* a-SiO2 (4.1 OH/nm²), band of the C-H stretch of CH bonded to two C and Hf (5 modes per cell) at the reacting site after the step O-H* + O-Hf(C5H5)(NMe2)2* → (O)2Hf(C5H5)(NMe2)* + HNMe2 (earlier: HfCp(NMe2)3 binds at O-H and loses NMe2 as HNMe2), 1.5 nm² supercell: r²SCAN+rVV10 (remark: such values missed their lab check in r2SCAN+rVV10; one small patch, and a learned potential made the glass; the product may have lower forms) intensity-weighted mean harmonic frequency 3222 cm-1, ν_anh (Morse estimate) 3098 cm-1, harmonic wavenumber with deuterium substituted for hydrogen 2394 cm-1
* Si, Te_Si–H_i center, charge +1, C3v symmetry, local vibrational mode: the highest of 2, mainly a stretch of Si-H: PBEsol at r²SCAN's lattice ω_harm (64-site cell, 1 k-point) 1748 cm-1